DFT results

Calculations on orthorhombic HfZrGe₂O₈ [#21] (in the HfZrMo₂O₈ lattice) with PBEsol yield a mean distance to the nearest neighbour of 1.979 Å and a mean distance from the Ge site to its 6 nearest neighbours of 1.981 Å. Calculations on tetragonal Cd₃SeTe₂ [#119] with LDA yield a volume of 31.1 Å³ per atom. Calculations on InAl3O6 [R-3] (R3 order with 12% unlike pairs) with HSE06@PBE yield a calculated band gap of 5.41 eV. Calculations on Sr2CaO3 [P-3m1] (+2.4% biaxial strain in the (0001) plane) with revPBE+D3 (remark: without LO-TO splitting) yield a highest zone-center phonon frequency of 450 cm⁻¹. Calculations on monoclinic Zr₄GeSb₇ [#6] ((001) biaxial strain, ε = +1.6%) with PBEsol yield a volume of 23.3 Å³ per atom. Calculations on tetragonal SrAl₂SnO₆ [#123] with MACE-MPA-0 (machine-learned potential) yield a lowest optical phonon at the zone centre (negative if imaginary) of -173.3 cm⁻¹. With PBE+D3(BJ), we obtain for hexagonal TiMoSe₂Te₂ [#187] (in the WMoSe₂Te₂ lattice) a density of states within about 0.2 eV of the Fermi level of 0.546 states/eV per atom. Calculations on tetragonal Cu₂PbGeS₄ [#82] (+2.4% biaxial (001) strain at constant perpendicular cell length) with HSE06 yield a calculated band gap of 1.43 eV. When unstrained Cu2PbGeS4 (phase not stated) is measured, the band gap is 1.55 eV (trigonal).